Calculated properties

| Crystal | Symmetry | System | Method | Remark | Result |
|---|---|---|---|---|---|
| the reaction Al(CH3CH(CH2)CH3)* + H* → Al* + CH3CH(CH3)CH3* on Al/Cu-terminated θ-CuAl2(101) | - | - | harmonic transition-state theory on rev-vdW-DF2 | this method missed its lab check on barriers | common logarithm of the rate constant of the forward reaction in s⁻¹ per site, at 200 °C and unit coverages -3.4; common logarithm of the rate constant of the forward reaction in s⁻¹ per site, at 300 °C and unit coverages -0.5; common logarithm of the rate constant of the forward reaction in s⁻¹ per site, at 400 °C and unit coverages 1.5; log10 kb (s⁻¹ per site, unit coverages) at 300 °C -1.7 |
| MgF2 (magnesium difluoride) | P42/mnm, tetragonal | rutile structure, uniaxial tensile stress along [110] | r2SCAN | - | separation of the magnesium–fluorine neighbours most extended by the load at 0% applied tensile strain 1.975 Å; separation of the magnesium–fluorine neighbours most extended by the load at 1% applied tensile strain 1.994 Å; separation of the magnesium–fluorine neighbours most extended by the load at 2.5% applied tensile strain 2.025 Å; separation of the magnesium–fluorine neighbours most extended by the load at 5% applied tensile strain 2.080 Å; separation of the magnesium–fluorine neighbours most extended by the load at 7.5% applied tensile strain 2.141 Å |
| 3C-SiC | F-43m | Mg on Si's site, 3C polytype, charge 0, spin 1, about C3v symmetry, nucleus: C with 3 Si at 1.84 to 1.86 Å and 1 Mg at 2.14 Å, with the most spin, mean of 3 alike | r²SCAN on HSE06 geometries | - | ∫(ρ↑ − ρ↓) dV over the atom's Voronoi cell 0.399 electrons |
| interstitial H near the interface of SiO2 on the polar faces of 4H-SiC (model 3) | - | 2.3 Å into the 4H-SiC from interface 2, the C face, (000-1), of 4H-SiC against SiO2, bonded to 1 C at charge +1, bonded to 3 Si at charge -1, Fermi level at the VBM of 4H-SiC, against H2 molecules | HISS | one site in one model; its depth differs with its charge; not checked against measurements | formation energy for a defect charge of -1 4.74 eV |
| H-terminated Si(100)-(2×1) with one H per dimer atom | - | reaction Si-H* + WCl5 → Si-WCl4* + HCl (ligand exchange on a hydrogen-ended surface), slab area 1.18 nm² per cell | rev-vdW-DF2//r²SCAN+rVV10 | not checked against measurements | barrier height ΔE‡ referenced to the adsorbed reactant state 0.97 eV; energy of the activated complex with the isolated reactants taken as zero 0.16 eV; reverse barrier from the adsorbed products 0.27 eV; effective barrier with desorption included (largest climb from any state to a later one along the reaction path) 0.97 eV |
| abstraction reaction TaF5 + GeH3 → TaF4 + GeH3F in the gas phase | - | - | ωB97M-V//ωB97X-D3(BJ) | - | Eckart tunneling coefficient of the highest-lying transition state at 100 °C 1; Eckart tunneling coefficient of the highest-lying transition state at 200 °C 1; Eckart tunneling coefficient of the highest-lying transition state at 300 °C 1; Eckart tunneling coefficient of the highest-lying transition state at 400 °C 1 |
| SiH3(ads) on Pt(111) | - | - | rev-vdW-DF2 | - | minimum adsorbate–surface Si–Pt distance 2.34 Å; intramolecular Si–H bond length of the adsorbed species 1.50 Å |
| F-terminated m-ZrO2(-111) (18.0 F nm⁻²) | - | reaction Zr* + 4 F* + 4 CH3OH(g) → Zr vacancy + Zr(OCH3)4(g) + 4 HF(g) at a top Zr atom (originally bonded to 6 F; already out on the surface, 6.4 Å from its lattice site), after surface restructuring, in a cell of 1.33 nm² | ωB97M-V//r²SCAN+rVV10 | r2SCAN+rVV10 missed its lab check on which materials etch; the surface has many rebuilt forms, and lower ones may exist; the surface is metastable, as it has a lower form | overall reaction energy, normalized per atom removed 4.38 eV |
| SiF2(CH3)(OSiH3) + H3PO4 → SiF2(CH3)(OP(O)(OH)2) + SiH3(OH) in water | - | undissociated solutes at 1 mol L⁻¹ in pure water, no explicit solvent molecules | DLPNO-CCSD(T)/CBS//B3LYP-D4 plus ωB97M-V/SMD solvation | checked against only a few measurements | ΔG_rxn at 25 °C 18.1 kJ/mol |
| a free-standing (-111) film of 6 cation layers cut from monoclinic (P21/c) ZrO2 | - | bare, doped with 1 Sr for Zr and 1 O vacancy per 44 Å² cell, dopants in the second cation layer | r²SCAN on r²SCAN+rVV10 geometries | not checked against measurements; includes a move of the O vacancy to the surface | solution energy relative to rock-salt SrO and monoclinic ZrO2 0.752 eV per Sr; ΔE_vac(doped) − ΔE_vac(undoped) with ΔE_vac taken as dopant-side face minus far face -0.62 eV |
| hexagonal 2H-WS2 (P63/mmc) with S sites 1% occupied by Te (3.7×10²⁰ dopants/cm³) | - | neutral dopants periodically arranged in the layered bulk, cell fixed to the undoped r2SCAN+rVV10 one, spin-orbit interaction omitted | r²SCAN on r²SCAN+rVV10 geometries | not checked against measurements | VBM energy of the doped crystal relative to the pristine VBM, after alignment at the host cores 0.002 eV; band-unfolding weight of the VBM state 100 %; Te contribution to the valence band maximum 0.3 %; CBM energy of the doped crystal relative to the pristine CBM, after alignment at the host cores -0.015 eV; CBM spectral weight 98 %; proportion of the CBM wavefunction residing on Te 0.8 % |
| bare Au(111) surface | - | ordered monolayer of the phosphonic acid C12H11O3P (R-PO(OH)2 → RPO3H* + ½ H2, R = biphenyl-4-yl), packing density 4.58 molecules/nm², 2 per supercell | r²SCAN+rVV10 on rev-vdW-DF2 geometries | not checked against measurements; without the herringbone reconstruction | reaction energy per molecule relative to the uncoated surface and gas-phase molecules (negative = favorable) -1.30 eV; Φ_bare 5.29 eV |
| amorphous Al2O3 on amorphous InGaZn4O7 | - | Al atom (bonded to 5 O at 1.75 to 2.08 Å; bonded to the added O; 2.1 Å into the amorphous Al2O3 from the interface) at interstitial O (charge -2; 0.3 Å into the amorphous Al2O3 from the interface) in a stack | HSE06 ΔSCF | atoms' shifts narrowly missed their lab check; one small model of the interface; includes a wider rearrangement of the stack; atoms move off their sites; the frozen core made Al's shifts 12% off in test molecules | Al 2p core-level shift with respect to the mean binding energy in the interior of a-Al2O3 without the defect -0.54 eV |
| the reaction Al(CH3)3* → Al(CH3)2* + CH3* on Al/Rh-terminated RhAl(110) precovered with 15.8 Al per nm² | - | 1.01 nm² cell | harmonic transition-state theory on rev-vdW-DF2 | this method missed its lab check on clean surfaces' barriers; the surface itself rearranges | lg(k_fwd/s⁻¹) at 200 °C 12.0; lg(k_fwd/s⁻¹) at 300 °C 12.1; lg(k_fwd/s⁻¹) at 400 °C 12.3; log10 kb (s⁻¹ per site, unit coverages) at 300 °C 9.9; log10 of the reaction probability per gas-surface collision at 300 °C 0.0 |
| aqueous conversion of [Zn(C2H3O2)3(H2O)3]⁻ (octahedral, singlet, ligand bound by 3 carboxyl O) to [Zn(C2H3O2)3(H2O)2]⁻ (trigonal bipyramidal, singlet, ligand bound by 3 carboxyl O) | - | balanced by liquid water; ligand, in any protonation state: acetate | ωB97M-V/SMD//B3LYP-D4 with 12 explicit outer waters and a learned potential's vibrations | not checked against measurements; unsure by about 10 kJ/mol | ΔG°(25 °C) 3.0 kJ/mol |
| IrAl | Pm-3m | Sc migration by the vacancy mechanism, on Ir's site, paired with a vacancy of Ir | r2SCAN | - | QB(Sc, TS) from Bader charge analysis 1.56 e; magnetic moment of Sc at the transition state 0 μB; relaxation volume at the saddle point 10.3 Å3; shortest Sc-Ir interatomic distance at the saddle point 2.40 Å; shortest Sc-Al interatomic distance at the saddle point 2.78 Å |